We ran HSE06, on the structure from r2SCAN on Gd3Au5O12 (space group P-1) and found that its electronic contribution to the relative permittivity at the HSE06 level is 5.47.

We ran r2SCAN meta-GGA on HgSiN2 (space group I-42d) and found that its calculated direct band gap is 1.58 eV.

We ran r2SCANh on Ba3Ti3O6(BO3)2 (space group P31m) (remark: without LO-TO splitting) and found that its highest optical phonon frequency at Γ is 1345 cm-1.

In experiments on MnTa2O6 (manganotantalite, Pbcn), the size of the birefringence is 0.15 (single crystal, at 589 nm). We ran PBEsol+U, of the electrons alone, at long wavelengths on manganotapiolite (MnTa2O6) and found that its index of refraction is 2.389 and its birefringence magnitude is 0.029.

We ran r2SCAN with independent particles and HSE06's gap on rocksalt RbH (space group Fm-3m) and found that its Abbe number (νd) is 16.2, its difference in optical absorption threshold between polarizations is 0.00 eV, its ε∞ (IPA) is 2.57, its theoretical maximum solar cell efficiency for a film 500 nm thick is 0.1 % and its absorption coefficient at 589 nm is 0.00 per μm.

We ran r2SCAN+rVV10 on Bi2HgO4 (space group C2/m) and found that its ΔEf is -1.08 eV/atom.

When Ga4Hf4N4S3 (space group P-3m1) is calculated with r2SCAN+rVV10, the bulk elastic modulus is 120 GPa.

We ran r2SCAN meta-GGA on the (100) surface plane of LuAlO3 (space group Ia-3) and found that its surface energy σ is 1.74 J/m2.

We ran r2SCAN meta-GGA on the (211) surface plane of TiW3N4 (space group Pm-3m) and found that its surface energy σ is 0.24 J/m2.

We ran r2SCAN meta-GGA on TiV3C4 (space group R-3m) and found that its modulus of rigidity (G) is 222 GPa and its Young's modulus of elasticity is 536 GPa.

When Na5Tb4Si4O16F (space group I-4) is calculated with r2SCAN, Reuss's bound at 300 K, the r2SCAN Reuss-averaged bulk modulus at 300 K is 111.1 GPa.

When Na2ZnSnS4 (space group Pc) is calculated with r2SCAN+rVV10, the cell volume per atom is 24.3 A^3/atom.

Measurements on ZnS (F-43m) find a thermal conductivity of 26.4 W/(m K) (zincblende, 273 K, mineral) and a thermal conductivity of 26.6 W/(m K) (sphalerite, single crystal, 273 K). When ZnS (space group F-43m) (temperature: 300) is calculated with Boltzmann equation in PET-MAD, on a structure that the potential relaxed and DFT didn't, the wave-like tunneling fraction of κL at 300 K from the Boltzmann transport equation with a machine learning potential is 1.21 %, the Γ_4ph/Γ_total of heat-carrying modes (300 K, BTE, ML potential) is 23.2 %, the MFP below which phonons contribute 50% of κ_lat at 300 K (ML potential, BTE) is 413.3 nm, the lattice contribution to the a-axis thermal conductivity at 300 K (MLFF + BTE) is 43.98 W m-1 K-1, the bb component of the lattice thermal conductivity tensor at 300 K (BTE with MLIP force constants) is 43.98 W m-1 K-1 and the κph ∥ c (300 K, BTE, ML potential) is 43.98 W m-1 K-1.

When MgBe7Te8 (space group C2) is calculated with r2SCAN+rVV10, the mass per unit volume is 4.87 g/cm^3, the energy above the lowest-energy combination of other phases is 28 meV/atom and the cohesive energy is 3.57 eV/atom.

When Bi12WMo3Te2O36 (space group P1) is calculated with r2SCAN meta-GGA, the modulus of rigidity (G) is 52 GPa and the Young's modulus of elasticity is 120 GPa.

When Rb4Hf4Ge3O16 (space group Pba2) is calculated with r2SCANh (remark: without LO-TO splitting), the highest optical phonon frequency at Γ is 859 cm-1.

When K3Cu2MgF9 (space group P4/nbm) is calculated with r2SCAN meta-GGA, the modulus of rigidity (G) is 38 GPa and the Young's modulus of elasticity is 96 GPa.

When BaLa2WO7 (space group P2_1/c) is calculated with r2SCAN+rVV10, the mass per unit volume is 7.41 g/cm^3, the energy above the lowest-energy combination of other phases is -34 meV/atom and the cohesive energy is 6.89 eV/atom.

As measured, MnSe (Fm-3m) has a cohesive energy of 680 kJ/mol (heats of formation). As measured, MnSe (cubic, Fm-3m) has a density of 5.35 g/cm³. When zinc-blende MnSe (space group F-43m) is calculated with r2SCAN meta-GGA, the mass per unit volume is 4.47 g/cm^3, the energy above the lowest-energy combination of other phases is -204 meV/atom and the cohesive energy is 3.82 eV/atom.

When RhAsSe (space group P2_13) is calculated with r2SCAN meta-GGA, the ΔEf is -0.66 eV/atom.

We ran r2SCAN meta-GGA on RbNbO3 (space group P4mm) and found that its ΔEf is -2.71 eV/atom.

When GaZr6N4 (space group Cmcm) is calculated with phonons alone in r2SCAN, at 300 K, the electron mean free path λ at 300 K (r2SCAN) is 3.2 nm.

When the (105) surface plane of SrPd2Al2 (space group I4/mmm) is calculated with r2SCAN meta-GGA, the surface energy σ is 0.94 J/m2.

When TiTeSe (space group P3m1) is calculated with r2SCAN+rVV10, the calculated band gap Eg is 0.00 eV.

When TiFeRuSi (space group F-43m) is calculated with r2SCAN meta-GGA, the total magnetic moment per atom is 0.00 Bohr magnetons per atom.

We ran r2SCAN meta-GGA on the (0001) surface plane of CaZn2N2 (space group P-3m1) and found that its surface energy σ is 0.93 J/m2.

We ran optB86b-vdW on Cs6SBr (space group C2/m) and found that its total magnetic moment per atom is 0.00 Bohr magnetons per atom.

In experiments on ZnTe (F-43m), the band gap is 2.3 eV (zincblende). When zincblende ZnTe is calculated with HSE06 hybrid DFT, the calculated direct band gap is 2.24 eV.

When Ba2AuP (space group I41/amd) is calculated with Boltzmann equation in r2SCAN+rVV10, the wave-like tunneling fraction of the lattice thermal conductivity at 300 K from the Boltzmann transport equation with r2SCAN is 7.71 %, the highest-to-lowest directional ratio of lattice thermal conductivity κl at 300 K obtained by solving the BTE with r2SCAN force constants is 2.01, the lattice thermal conductivity along the least conductive direction at 300 K (BTE, r2SCAN) is 0.96 W m-1 K-1, the mean relative phonon linewidth at 300 K (BTE, r2SCAN) is 3.64 % and the average lattice thermal conductivity at 300 K from the Boltzmann transport equation with r2SCAN is 1.61 W m-1 K-1.

We ran r2SCAN meta-GGA on PtBeSi (space group Pnma) and found that its mass per unit volume is 9.86 g/cm^3, its energy above the lowest-energy combination of other phases is 151 meV/atom, its cohesive energy is 5.14 eV/atom and its N(EF) is 0.22 per eV per atom.

We ran r2SCAN meta-GGA on Li2Ti3Pd2AuIn3 (space group I-4m2) and found that its modulus of rigidity (G) is 54 GPa and its Young's modulus of elasticity is 141 GPa.

When LiNiAl4As2 (space group R-3m) (spin-orbit: if heavy) is calculated with r2SCAN meta-GGA, the ρ(300 K) for 8 nm × 8 nm wire (r2SCAN, SOC-corrected where applicable) is 35.5 μΩ·cm.